| crystal | space group | method | remark | heat of formation [eV atom⁻¹] | measured |
|---|---|---|---|---|---|
| Ga₄Al₂N₅Sb | P3m1 | GGA-PBEsol | doubtful: it includes the strain energy of another functional's geometry | -0.65 | - |
| ZrTi₂N₃ | Cmmm | GGA-PBE | doubtful: it includes the strain energy of another functional's geometry | -1.68 | - |
| ordered Cd₀.₇₅Zn₀.₂₅Te | P3m1 | rev-vdW-DF2 | - | -0.49 | - |
| PdCo7Si4 | Pmm2 | GGA-PBEsol | - | -0.44 | - |
| hexagonal tungsten carbide | P-6m2 | GGA-PBE | - | -0.22 | formation enthalpy = -9.1 kcal/mol (hexagonal) |
| ordered K₂Se₀.₂₅S₀.₇₅ | Pm-3m | PET-OMat-S (machine-learned potential) | - | -1.08 | - |
| NbZrGe₂O₈ | Pmm2 | MACE-MPA-0 (machine-learned potential) | doubtful: it includes the strain energy of another functional's geometry | -2.25 | - |
| Hf2Ta3NbC6 | Pm | MACE-MPA-0 (machine-learned potential) | - | -0.80 | - |